Computed values

Formula; Space group; Functional; Result
KEuSiSe4; No. 11; r2SCAN+rVV10; "Eu 5d partial density of states at the Fermi level per eV per Eu atom 0.066; Eu 4f partial density of states at the Fermi level per eV per Eu atom 3.29; Si 3p partial density of states at the Fermi level per eV per Si atom 0.016; Se 4p partial density of states at the Fermi level per eV per Se atom 0.23"
URh6Si4; No. 187; r2SCAN; "U 6d partial density of states at the Fermi level per eV per U atom 0.29; U 5f partial density of states at the Fermi level per eV per U atom 0.68; Rh 4d partial density of states at the Fermi level per eV per Rh atom 0.30; Si 3p partial density of states at the Fermi level per eV per Si atom 0.13"
HfAgAuZn; No. 216; r2SCAN; "Hf 5d partial density of states at the Fermi level per eV per Hf atom 0.85; Ag 4d partial density of states at the Fermi level per eV per Ag atom 0.067; Au 5d partial density of states at the Fermi level per eV per Au atom 0.078; Zn 3d partial density of states at the Fermi level per eV per Zn atom 0.007"
La3AuSn3; No. 12; r2SCAN; "La 5d partial density of states at the Fermi level per eV per La atom 0.70; La 4f partial density of states at the Fermi level per eV per La atom 0.061; Au 5d partial density of states at the Fermi level per eV per Au atom 0.057; Sn 5s partial density of states at the Fermi level per eV per Sn atom 0.015; Sn 5p partial density of states at the Fermi level per eV per Sn atom 0.22"
Au2InSn; No. 6; r2SCAN; "Au 5d partial density of states at the Fermi level per eV per Au atom 0.075; In 5s partial density of states at the Fermi level per eV per In atom 0.11; In 5p partial density of states at the Fermi level per eV per In atom 0.31; Sn 5s partial density of states at the Fermi level per eV per Sn atom 0.084; Sn 5p partial density of states at the Fermi level per eV per Sn atom 0.48"
CaLa2Au; P4mm; r2SCAN; "Ca 3d partial density of states at the Fermi level per eV per Ca atom 0.47; La 5d partial density of states at the Fermi level per eV per La atom 1.09; La 4f partial density of states at the Fermi level per eV per La atom 0.11; Au 5d partial density of states at the Fermi level per eV per Au atom 0.072"
MoRhIr6; No. 187; r2SCAN; "Mo 4d partial density of states at the Fermi level per eV per Mo atom 0.74; Rh 4d partial density of states at the Fermi level per eV per Rh atom 1.44; Ir 5d partial density of states at the Fermi level per eV per Ir atom 0.87"
LaNi2Ge3; I4/mmm; r2SCAN; "La 5d partial density of states at the Fermi level per eV per La atom 0.68; La 4f partial density of states at the Fermi level per eV per La atom 0.086; Ni 3d partial density of states at the Fermi level per eV per Ni atom 0.59; Ge 4s partial density of states at the Fermi level per eV per Ge atom 0.035; Ge 4p partial density of states at the Fermi level per eV per Ge atom 0.29"
ordered La3SnTe0.5Se1.5; No. 12; r2SCAN+rVV10; Se 4p partial density of states at the Fermi level per eV per Se atom 0.050
CuZr2Se4; No. 227; r2SCAN; "Cu 3d partial density of states at the Fermi level per eV per Cu atom 0.058; Zr 4d partial density of states at the Fermi level per eV per Zr atom 1.27; Se 4p partial density of states at the Fermi level per eV per Se atom 0.10"
YSc3Zn8; No. 156; r2SCAN; "Y 4d partial density of states at the Fermi level per eV per Y atom 1.29; Sc 3d partial density of states at the Fermi level per eV per Sc atom 1.60; Zn 3d partial density of states at the Fermi level per eV per Zn atom 0.016"
YTaC2; No. 62; r2SCAN; "Y 4d partial density of states at the Fermi level per eV per Y atom 0.27; Ta 5d partial density of states at the Fermi level per eV per Ta atom 0.32; C 2p partial density of states at the Fermi level per eV per C atom 0.17"
Zr3In7; C2/m; r2SCAN; "Zr 4d partial density of states at the Fermi level per eV per Zr atom 0.86; In 5s partial density of states at the Fermi level per eV per In atom 0.059; In 5p partial density of states at the Fermi level per eV per In atom 0.17"
Zr6IrAl2; P-62m; r2SCAN; "Zr 4d partial density of states at the Fermi level per eV per Zr atom 1.25; Ir 5d partial density of states at the Fermi level per eV per Ir atom 0.39; Al 3p partial density of states at the Fermi level per eV per Al atom 0.38"
V2O(BO3); No. 14; r2SCAN+U; "V 3d partial density of states at the Fermi level per eV per V atom 1.08; B 2p partial density of states at the Fermi level per eV per B atom 0.019; O 2p partial density of states at the Fermi level per eV per O atom 0.070"
BaRh2GeP; No. 107; r2SCAN; "Ba 5d partial density of states at the Fermi level per eV per Ba atom 0.48; Rh 4d partial density of states at the Fermi level per eV per Rh atom 0.34; Ge 4s partial density of states at the Fermi level per eV per Ge atom 0.028; Ge 4p partial density of states at the Fermi level per eV per Ge atom 0.30; P 3p partial density of states at the Fermi level per eV per P atom 0.25"
LaYIrPd; No. 216; r2SCAN; "La 5d partial density of states at the Fermi level per eV per La atom 0.58; La 4f partial density of states at the Fermi level per eV per La atom 0.065; Y 4d partial density of states at the Fermi level per eV per Y atom 0.43; Ir 5d partial density of states at the Fermi level per eV per Ir atom 0.44; Pd 4d partial density of states at the Fermi level per eV per Pd atom 0.16"
CaCoZnP; No. 129; r2SCAN; "Ca 3d partial density of states at the Fermi level per eV per Ca atom 0.34; Co 3d partial density of states at the Fermi level per eV per Co atom 0.65; Zn 3d partial density of states at the Fermi level per eV per Zn atom 0.006; P 3p partial density of states at the Fermi level per eV per P atom 0.29"
LaRh3B2; No. 191; r2SCAN; "La 5d partial density of states at the Fermi level per eV per La atom 0.34; La 4f partial density of states at the Fermi level per eV per La atom 0.093; Rh 4d partial density of states at the Fermi level per eV per Rh atom 0.48; B 2p partial density of states at the Fermi level per eV per B atom 0.37"
Ca2Pd4Sb3; No. 64; r2SCAN; "Ca 3d partial density of states at the Fermi level per eV per Ca atom 0.19; Pd 4d partial density of states at the Fermi level per eV per Pd atom 0.20; Sb 5s partial density of states at the Fermi level per eV per Sb atom 0.043; Sb 5p partial density of states at the Fermi level per eV per Sb atom 0.37"
Sr3Au3Ge2; Cmcm; r2SCAN; "Sr 4d partial density of states at the Fermi level per eV per Sr atom 0.22; Au 5d partial density of states at the Fermi level per eV per Au atom 0.073; Ge 4s partial density of states at the Fermi level per eV per Ge atom 0.014; Ge 4p partial density of states at the Fermi level per eV per Ge atom 0.47"
NbCuZnGa; No. 47; r2SCAN; "Nb 4d partial density of states at the Fermi level per eV per Nb atom 1.06; Cu 3d partial density of states at the Fermi level per eV per Cu atom 0.14; Zn 3d partial density of states at the Fermi level per eV per Zn atom 0.015; Ga 4s partial density of states at the Fermi level per eV per Ga atom 0.002; Ga 4p partial density of states at the Fermi level per eV per Ga atom 0.11"
YNiRuGa2; No. 119; r2SCAN; "Y 4d partial density of states at the Fermi level per eV per Y atom 0.67; Ni 3d partial density of states at the Fermi level per eV per Ni atom 0.25; Ru 4d partial density of states at the Fermi level per eV per Ru atom 0.81; Ga 4s partial density of states at the Fermi level per eV per Ga atom 0.038; Ga 4p partial density of states at the Fermi level per eV per Ga atom 0.32"
Y6Cu5Zn; Cmmm; r2SCAN; "Y 4d partial density of states at the Fermi level per eV per Y atom 0.69; Cu 3d partial density of states at the Fermi level per eV per Cu atom 0.085; Zn 3d partial density of states at the Fermi level per eV per Zn atom 0.011"
Hf2TiIrAu2Al3; No. 38; r2SCAN; "Hf 5d partial density of states at the Fermi level per eV per Hf atom 0.72; Ti 3d partial density of states at the Fermi level per eV per Ti atom 1.17; Ir 5d partial density of states at the Fermi level per eV per Ir atom 0.27; Au 5d partial density of states at the Fermi level per eV per Au atom 0.12; Al 3p partial density of states at the Fermi level per eV per Al atom 0.26"
Sr4GaGe3; Pmm2; r2SCAN; "Sr 4d partial density of states at the Fermi level per eV per Sr atom 0.25; Ga 4s partial density of states at the Fermi level per eV per Ga atom 0.010; Ga 4p partial density of states at the Fermi level per eV per Ga atom 0.47; Ge 4s partial density of states at the Fermi level per eV per Ge atom 0.013; Ge 4p partial density of states at the Fermi level per eV per Ge atom 0.14"
Rh3SnTe5; No. 10; r2SCAN; "Rh 4d partial density of states at the Fermi level per eV per Rh atom 0.46; Sn 5s partial density of states at the Fermi level per eV per Sn atom 0.039; Sn 5p partial density of states at the Fermi level per eV per Sn atom 0.15; Te 5s partial density of states at the Fermi level per eV per Te atom 0.057; Te 5p partial density of states at the Fermi level per eV per Te atom 0.28"
Ca3RhSn; Fmmm; r2SCAN; "Ca 3d partial density of states at the Fermi level per eV per Ca atom 0.21; Rh 4d partial density of states at the Fermi level per eV per Rh atom 0.17; Sn 5s partial density of states at the Fermi level per eV per Sn atom 0.014; Sn 5p partial density of states at the Fermi level per eV per Sn atom 0.36"
MgIrPdSn; No. 216; r2SCAN; "Ir 5d partial density of states at the Fermi level per eV per Ir atom 0.74; Pd 4d partial density of states at the Fermi level per eV per Pd atom 0.31; Sn 5s partial density of states at the Fermi level per eV per Sn atom 0.061; Sn 5p partial density of states at the Fermi level per eV per Sn atom 0.43"
AuGa2Te4; No. 111; r2SCAN+rVV10; "Au 5d partial density of states at the Fermi level per eV per Au atom 0.33; Ga 4s partial density of states at the Fermi level per eV per Ga atom 0.013; Ga 4p partial density of states at the Fermi level per eV per Ga atom 0.052; Te 5s partial density of states at the Fermi level per eV per Te atom 0.008; Te 5p partial density of states at the Fermi level per eV per Te atom 0.64"
V3W3Ge2; No. 155; r2SCAN; "V 3d partial density of states at the Fermi level per eV per V atom 0.63; W 5d partial density of states at the Fermi level per eV per W atom 0.32; Ge 4s partial density of states at the Fermi level per eV per Ge atom 0.006; Ge 4p partial density of states at the Fermi level per eV per Ge atom 0.047"
LaMo2B6; No. 71; r2SCAN; "La 5d partial density of states at the Fermi level per eV per La atom 0.16; La 4f partial density of states at the Fermi level per eV per La atom 0.19; Mo 4d partial density of states at the Fermi level per eV per Mo atom 0.77; B 2p partial density of states at the Fermi level per eV per B atom 0.14"